Simulation summary

Calculations on PtY2As2 in P63mc with DFT-r2SCAN yield a formation energy of -1.5 eV/atom.
Calculations on Sn2Ga3FeSc3 in P-62m with DFT-HSE06 yield a computed band gap of 0.0 eV.
Calculations on a Ga-for-Mg substitution in wurtzite MgSe in P63mc (1 out of 24) with PBEsol+D3(BJ) (remark: doubtful: it includes the strain energy of another functional's geometry) yield a substitution energy of 2.5 eV.
With DFT-HSE06, we obtain for Tl3Cs2Cl5 (010) in C2/m (9.1-Å-thick slab) a computed smallest direct gap of 4.546 eV.
With DFT (LDA), we obtain for a sheet of Sb2STe2 in Pm (1L nanosheet) a computed smallest direct gap of 0.954 eV.
With DFT-HSE06, we obtain for AlCu5Pt6 in Cmmm (remark: doubtful: it includes the strain energy of another functional's geometry) a formation energy of -0.4 eV/atom.
With DFT (LDA), we obtain for Y5SbBi4 in Immm a density of states within about 0.2 eV of the Fermi level of 0.151 states/eV per atom.
Calculations on CuPd5Au6In4 in Fmmm with BLYP (remark: doubtful: it includes the strain energy of another functional's geometry) yield a formation energy of -0.2 eV/atom.
Calculations on a neutral Zn antisite on the Pt site in GaZn2PtSc4 in R-3m (32-atom cell, chemical potentials of the pure elements) with r²SCAN+SOC (remark: doubtful: it includes the strain energy of another functional's geometry) yield a formation energy of 1.9 eV.
With DFT-PBEsol, we obtain for a neutral Ge monovacancy (site 1 of 3) in Sn3Ge5 in Pmm2 (supercell size: 32 atoms) a density of states within about 0.4 eV of the Fermi level of 0.270 states/eV per atom.
Calculations on Ni2PdFe2Mn (110) in P4/mmm (7.4-Å-thick slab) with DFT-HSE06 yield a density of states within about 0.2 eV of the Fermi level of 0.253 states/eV per atom, a spin polarisation near the Fermi level of -22.19 % and a largest spin moment on one atom of 4.311 μB.
Calculations on CuSiF6 in P-1 with DFT-HSE06 yield a lattice constant a of 4.884 Å, a lattice constant b of 5.045 Å, a lattice constant c of 5.075 Å, a density of 3.670 g/cm³, a mean distance to the nearest neighbour of 1.721 Å and a mean distance from Si to its 6 nearest neighbours of 1.694 Å.